First-principles data

RuRhCoAl3 (#99), germanium substituting for aluminum (GeAl) (next to 4 Rh and 4 Ru), substituted fraction x = 1/12 / r²SCAN / substitution energy: 1.06 eV
Mg4IrCu (#97), cadmium substituting for magnesium (CdMg), substituted fraction x = 1/32 / BLYP (remark: doubtful: it includes the strain energy of another functional's geometry) / substitution energy: 0.40 eV
Nb5Ga4 (#193), indium substituting for gallium (InGa) (9-fold site), substituted fraction x = 1/16 / PET-OMAD-S (machine-learned potential) / substitution energy: 1.04 eV
Ga3NPSb (#5), tellurium substituting for antimony (TeSb), substituted fraction x = 1/5 / HSE / substitution energy: -0.36 eV
Sc2RhPd (#123), nickel substituting for palladium (NiPd), substituted fraction x = 1/8 / HSE / substitution energy: 1.16 eV
TaW6Mo (#123), hafnium substituting for tantalum (HfTa), substituted fraction x = 1/4 / r²SCAN+SOC / substitution energy: 0.46 eV
In3As2Sb (P63mc), Si substituting for As (site 1 of 2), 1 in 12 / mBEEF / substitution energy: 1.50 eV
SnPtO4 (#10), antimony substituting for tin (SbSn), substituted fraction x = 1/4 / GGA-PBEsol / substitution energy: 1.14 eV
Mg2Ga (#194), lithium substituting for magnesium (LiMg), substituted fraction x = 1/36 / WC (remark: doubtful: it includes the strain energy of another functional's geometry) / substitution energy: -0.17 eV
MgZrCo4 (#216), indium substituting for magnesium (InMg), substituted fraction x = 1/4 / GGA-PBEsol / substitution energy: 0.01 eV
In5GaSe3S3 (#156), silicon substituting for gallium (SiGa), substituted fraction x = 1/4 / r²SCAN+rVV10 / substitution energy: 1.94 eV
NaAuO2 (#11), potassium substituting for sodium (KNa), substituted fraction x = 1/8 / rev-vdW-DF2 (remark: doubtful: it includes the strain energy of another functional's geometry) / substitution energy: -0.05 eV
MgPt3O6 (#65), lithium substituting for magnesium (LiMg), substituted fraction x = 1/4 / AM05 (remark: doubtful: it includes the strain energy of another functional's geometry) / substitution energy: 2.07 eV
KZn4P3 (#166), copper substituting for zinc (CuZn) (4-fold site), substituted fraction x = 1/16 / GGA-PBEsol / substitution energy: 0.27 eV
Hg6S5Te (#5), arsenic substituting for sulfur (AsS) (site 3 of 3), substituted fraction x = 1/15 / optB88-vdW (remark: doubtful: it includes the strain energy of another functional's geometry) / substitution energy: 1.39 eV
D019 Ni3Sn, lutetium substituting for tin (LuSn), substituted fraction x = 1/6 / HSE / substitution energy: -0.42 eV
Ir2Si (Pnma), Bi substituting for Ir (site 1 of 2), 1 in 16 / PET-OMAD-S (machine-learned potential) / substitution energy: 3.00 eV
Nb8CN3 (P-3m1), Cl substituting for N (site 2 of 2), 1 in 12 / HSE / substitution energy: 5.03 eV
Hg4Zn3Te7 (#8), indium substituting for mercury (InHg) (site 4 of 4), substituted fraction x = 1/12 / vdW-DF3-opt1 (remark: doubtful) / substitution energy: 0.00 eV
stannite Cu2HgGeS4, palladium substituting for copper (PdCu), substituted fraction x = 1/8 / GGA-PBEsol / substitution energy: 0.86 eV
zircon-type LuVO4 (I41/amd), Ni substituting for V, 1 in 6 / r²SCAN / substitution energy: 9.56 eV
SnTeS4 (#31), gallium substituting for tellurium (GaTe), substituted fraction x = 1/4 / SevenNet-0+D3(BJ) (machine-learned potential) / substitution energy: -1.57 eV
CaF2-type PtAl2, silicon substituting for platinum (SiPt), substituted fraction x = 1/8 / LAK (remark: doubtful: it includes the strain energy of another functional's geometry) / substitution energy: 2.23 eV
ZnSiO3 (#72), selenium substituting for oxygen (SeO) (site 1 of 3), substituted fraction x = 1/24 / GGA-PBEsol / substitution energy: 3.44 eV